Calculated properties

ZrO2 (polar orthorhombic Pca2₁) doped with Mg on 3.12% of the cation sublattice and charge-balanced by vacancies on 1.56% of O sites, (001) film at +1% biaxial strain, one quasi-random Zr31MgO63 cell; PBEsol (remark: not checked against measurements); mean static permittivity (at fixed strain): 27.3; static permittivity normal to the film (at fixed strain): 28.9; mean optical permittivity: 5.42; static permittivity along the long axis a (at fixed strain): 23.0; static permittivity along b (at fixed strain): 30.0; static permittivity along the polar axis c (at fixed strain): 28.9
Ti-alloyed polar Pca2₁ HfO2 with Ti on 9.38% of cation sites, stress-free, one quasi-random Hf29Ti3O64 cell; PBEsol; mean static permittivity (at fixed strain): 26.2; static permittivity along the long axis a (at fixed strain): 22.5; static permittivity along b (at fixed strain): 28.7; static permittivity along the polar axis c (at fixed strain): 27.4
polar orthorhombic (Pca21) Hf0.5Zr0.5O2 with Gd on 3.12% of the cation sites and Ta on 3.12% of the cation sites, stress-free, one quasi-random Hf15Zr15GdTaO64 cell; r²SCAN; mean static permittivity (at fixed strain): 24.1; static permittivity along the long axis a (at fixed strain): 20.9; static permittivity along b (at fixed strain): 26.3; static permittivity along the polar axis c (at fixed strain): 25.1
monoclinic (P21/c) ZrO2 with Al on 9.38% of the cation sites and V on 9.38% of the cation sites, stress-free, one quasi-random Zr26Al3V3O64 cell; HSE06; mean static permittivity (at fixed strain): 21.0; lowest principal static permittivity (at fixed strain): 16.6; middle principal static permittivity (at fixed strain): 22.2; highest principal static permittivity (at fixed strain): 24.1
monoclinic (P21/c) Hf0.5Zr0.5O2 with Yb on 18.8% of the cation sites and compensating vacancies on 4.69% of the O sites, stress-free, one quasi-random Hf13Zr13Yb6O61 cell; HSE06 (remark: the monoclinic phase is strongly distorted); mean static permittivity (at fixed strain): 17.5; lowest principal static permittivity (at fixed strain): 15.7; middle principal static permittivity (at fixed strain): 17.7; highest principal static permittivity (at fixed strain): 19.1
polar orthorhombic (Pca21) ZrO2 with Mo on 6.25% of the cation sites and compensating vacancies on 3.12% of the cation sites, stress-free, one quasi-random Zr29Mo2O64 cell; PBEsol; mean static permittivity (at fixed strain): 28.3; static permittivity along the long axis a (at fixed strain): 25.0; static permittivity along b (at fixed strain): 29.2; static permittivity along the polar axis c (at fixed strain): 30.8
tetragonal (P42/nmc) HfO2 with La on 3.12% of the cation sites and F on 1.56% of the anion sites, stress-free, one quasi-random Hf31LaO63F cell; HSE06 (remark: the same calculation in r2SCAN+rVV10 missed its lab check; the tetragonal cell is distorted, and is tetragonal only on average); mean static permittivity (at fixed strain): 34.4; lowest principal static permittivity (at fixed strain): 18.2; middle principal static permittivity (at fixed strain): 39.1; highest principal static permittivity (at fixed strain): 45.7
anatase TiO2 with 2 Al for Ti and 1 O vacancy in 24 formula units, lowest arrangement found, stress-free, space group P2/m, the ideal anatase cell's axes a ≤ b, single domain at 0 K and fixed strain; PBEsol (remark: the same calculation in r2SCAN+rVV10 missed its lab check); mean static permittivity: 43.0; static permittivity along a: 45.3; static permittivity along b: 58.2; static permittivity along c: 25.4
monoclinic (P21/c) ZrO2 with Gd on 6.25% of the cation sites and F on 3.12% of the anion sites, stress-free, one quasi-random Zr30Gd2O62F2 cell; HSE06; mean static permittivity (at fixed strain): 19.2; lowest principal static permittivity (at fixed strain): 16.2; middle principal static permittivity (at fixed strain): 20.1; highest principal static permittivity (at fixed strain): 21.3
CaHfO3 with the perovskite structure, (111) film at 0% biaxial strain, space group P21/c, pseudocubic axes a ≤ b ≤ c, single domain at 0 K and fixed strain; r2SCAN+rVV10 with PBEsol's Born charges and ε∞ (remark: not checked against measurements); mean static permittivity: 28.7; static permittivity normal to the film: 28.6; static permittivity along a: 36.2; static permittivity along b: 25.0; static permittivity along c: 25.0
Hf0.5Zr0.5O2:Si (3.12 cat%) in the monoclinic P21/c phase, stress-free, one quasi-random Zr16Hf15SiO64 cell; r2SCAN+rVV10; mean static permittivity (at fixed strain): 18.2; lowest principal static permittivity (at fixed strain): 15.2; middle principal static permittivity (at fixed strain): 18.7; highest principal static permittivity (at fixed strain): 20.7
rutile TiO2 supercell (8 formula units) with 2 Y substituting for Ti and 2 Cl for O, lowest arrangement found, stress-free, space group Imma, the ideal rutile cell's axes a ≤ b, single domain at 0 K and fixed strain; LDA (remark: the same calculation in r2SCAN+rVV10 missed its lab check; undoped rutile TiO2 comes out much too soft); mean static permittivity: 48.8; static permittivity along a: 54.9; static permittivity along b: 54.9; static permittivity along c: 36.6